When WF$_5$ (No. 15) (+1.2% (001) biaxial strain) is calculated with rVV10, the lowest optical-branch frequency at the BZ center (negative for an imaginary mode) is 62.88 cm⁻¹.
When HgBe$_3$S$_2$Se$_2$ (No. 25) is calculated with BLYP (remark: doubtful: it includes the strain energy of another functional's geometry), the E$_f$ is -0.69 eV atom⁻¹.
We ran HISS on chalcopyrite BeSiN$_2$ (No. 122) and found that its calculated lowest direct bandgap is 5.660 eV.
We ran HSE12s on RbLiI$_2$O$_6$ (No. 6) (remark: without LO-TO splitting) and found that its top zone-centre optical mode is 882 cm⁻¹.
When ScAlN$_2$ (No. 8) (at the lattice parameters of ScGaN$_2$) is calculated with HSE, the lowest optical-branch frequency at the BZ center (negative for an imaginary mode) is 160.8 cm⁻¹.
When Mg2Cu3Sb (P-3m1) is calculated with r²SCAN+SOC, the atomic volume is 16.2 A^3/atom.
When AgInSeS (No. 24) is calculated with r²SCAN, the mean S–neighbor distance (4 nearest neighbors) is 2.520 Å.
We ran LDA on CsY$_2$TlTe$_4$ (No. 187) and found that its calculated band gap E$_g$ is 0.79 eV.
We ran LDA on Ga$_2$Al$_2$As$_3$Sb (No. 160) (remark: doubtful: the gap is so narrow that the bands may be crossed or inverted) and found that its calculated band gap E$_g$ is 0.05 eV.
We ran PET-MAD-S 1.6 (machine-learned potential) on NaGaIn2Cl6 (R-3) and found that its bulk modulus B is 20 GPa.
When TiTa$_2$Nb$_3$N$_6$ (No. 156) is calculated with optPBE-vdW, the atomic volume is 10.9 A^3/atom.
When Hf$_2$SnPtSe$_8$ (No. 156) is calculated with HISS, the calculated band gap E$_g$ is 0.90 eV.
We ran LAK on Hf2MoPt (Fm-3m) and found that its average DOS within approximately ±0.2 eV of the Fermi level is 0.286 states/eV per atom and its average v$_F$ is 3.895 10⁵ m/s.
When AlGa$_3$Se$_2$S$_2$ (No. 6) is calculated with r²SCAN+D3(BJ), the atomic volume is 23.2 A^3/atom.
We ran r²SCAN on TaNbP2 (Pmm2) (remark: without LO-TO splitting) and found that its top zone-centre optical mode is 403 cm⁻¹.
We ran r²SCAN-L on CaSiF6 (Fm-3m) (on the lattice of CaTiF6) and found that its calculated band gap E$_g$ is 7.17 eV.